{"formula": "Bi2Cl5F", "sg": "I4/mmm", "xc": "PBEsol", "average electron effective mass [m₀]": 0.16}
{"formula": "InS (indium monosulfide)", "sg": "C2/m", "case": "freestanding sheet, layer count 5", "xc": "LDA", "average electron effective mass [m₀]": 0.29}
{"formula": "Bi3SbSe3Te3", "sg": "Cm", "case": "freestanding sheet, layer number N = 1", "xc": "r2SCAN+D3(BJ)", "average electron effective mass [m₀]": 0.12}
{"formula": "PbF4", "sg": "I4/mmm", "xc": "SCAN", "average electron effective mass [m₀]": 0.65}
{"formula": "Se5S4", "sg": "P1", "xc": "LDA", "average electron effective mass [m₀]": 0.20}
{"formula": "La2ScInO6", "sg": "P2_1/c", "xc": "r2SCAN+rVV10", "remark": "doubtful", "average electron effective mass [m₀]": 1.37}
{"formula": "GeSn4SiN8", "sg": "Pm", "xc": "PBEsol", "average electron effective mass [m₀]": 0.17}
{"formula": "Rb2B2SeS5", "sg": "P2_1", "xc": "LDA", "average electron effective mass [m₀]": 1.40}
{"formula": "In4HfGeSi2O14", "sg": "Cm", "xc": "r2SCAN", "average electron effective mass [m₀]": 0.36}
{"formula": "HfZrTi2O8", "sg": "I-4", "xc": "PBEsol", "average electron effective mass [m₀]": 4.95}
{"formula": "InGaS2", "sg": "P-3m1", "xc": "PBE+D3(BJ)", "average electron effective mass [m₀]": 0.17}
{"formula": "WMo2S3Se3", "sg": "Cm", "case": "freestanding sheet, layer number N = 1", "xc": "LDA", "average electron effective mass [m₀]": 0.55}
{"formula": "HfZrN2O", "sg": "Cm", "xc": "PBEsol", "remark": "doubtful", "average electron effective mass [m₀]": 2.35}
{"formula": "Sr4TeSe3", "sg": "Pm-3m", "xc": "PBEsol", "average electron effective mass [m₀]": 0.36}
{"formula": "HfSnW2O10", "sg": "Pm", "xc": "PBEsol", "average electron effective mass [m₀]": 0.91}
{"formula": "In2Ga3AlAs3P3", "sg": "Cm", "xc": "PBEsol", "average electron effective mass [m₀]": 0.07}